r2SCAN+U gives monoclinic Ni₂V₂O₇ [C2/m] a bulk modulus of 134 GPa.
r²SCAN predicts that tetragonal Pr₂HgSi₂ [P4/mbm] has a volume of 24.1 Å³/atom.
r2SCAN+rVV10 predicts that orthorhombic Hg₇Cd₂₄PdTe₃₂ [Cmm2] has a density of 6.26 g/cm³, an energy above competing phases of 30 meV/atom and a cohesive energy of 2.31 eV/atom.
r²SCAN predicts that monoclinic CaFe₂I₈ [C2/m] has a shear modulus of 3 GPa and a Young's modulus of 7 GPa.
r2SCAN+rVV10 predicts that monoclinic CdSiAsP(010) surface [Cc] has a surface energy of 0.85 J/m2.
r²SCAN predicts that orthorhombic Lu₂W₃O₁₂ has a formation energy of -2.83 eV/atom.
r²SCAN gives cubic TiPtZn₂ [Fm3̄m] (treated as non-magnetic) a bulk modulus of 167 GPa.
r2SCAN+rVV10 predicts that orthorhombic Li₃VO₄ [Pmn2₁] has a formation energy of -2.58 eV/atom.
HSE06 gives orthorhombic Mg₇NiTa₁₆O₄₈ [Fmmm] (remark: the magnetic order is undecided) a magnetic moment of 0.03 μB/atom.
r²SCAN gives rock-salt ZrB (treated as non-magnetic) a formation energy of -0.44 eV/atom.
r²SCAN predicts that ScCu2 [I4/mmm] has a density of 6.42 g/cm³, an energy above competing phases of -6 meV/atom, a cohesive energy of 4.18 eV/atom and a states at Fermi level of 0.36 per eV per atom.
HSE06 gives AgZn2BO4 [Pmn21] a formation energy of -1.55 eV/atom.
r²SCAN predicts that tetragonal Li₂SrGeS₄ [I4̄2m] has a density of 2.98 g/cm³, an energy above competing phases of -40 meV/atom and a cohesive energy of 4.02 eV/atom. In experiments on it, the density is 3.027 g/cm³ (tetragonal, X-ray density).
r²SCAN predicts that the (110) surface of CuAu2SbO4 [P1] has a surface energy of 0.28 J/m2.
an optimally tuned hybrid (PBE-based, with a spin-orbit correction) gives Li7O2Br2Cl [I4/mmm] a calculated excess of the least direct gap over the band gap, by the optimally tuned hybrid of 0.19 eV.
r²SCAN predicts that monoclinic Tb₅GeTe₅ [C2/m] has a density of 7.27 g/cm³, an energy above competing phases of -2 meV/atom and a states at Fermi level of 0.22 per eV per atom.
HSEsol predicts that monoclinic Pb₇Ga₁₆SnTe₁₆Se₁₆ [C2] has a calculated band gap of 1.84 eV.
RPA, on RPBE's structures predicts that monoclinic Mg₃Rh₄B₂(100) surface [P2/m] has an adsorption energy of CO in the RPA of -1.60 eV.
optB86b-vdW predicts that AgBiSCl2 [Cmcm] has a density of 5.83 g/cm³ and an energy above competing phases of -18 meV/atom.
r2SCAN+rVV10 predicts that RbAsCl4 [P21/c] has a density of 2.74 g/cm³, an energy above competing phases of 50 meV/atom and a cohesive energy of 2.87 eV/atom.
r2SCAN+rVV10 gives tetragonal SrAc₅Se₈ [I4̄] a density of 7.55 g/cm³, an energy above competing phases of 5 meV/atom, a cohesive energy of 5.41 eV/atom and a states at Fermi level of 0.52 per eV per atom.
r2SCAN+rVV10 predicts that NbRuSb half-Heusler has a bulk modulus of 187 GPa.
r2SCAN+rVV10 predicts that α-Cu(H₂PO₂)₂ has a calculated band gap of 1.83 eV.
r2SCAN+rVV10 predicts that Dy5CoBi2 [Pnma] has a bulk modulus of 61 GPa.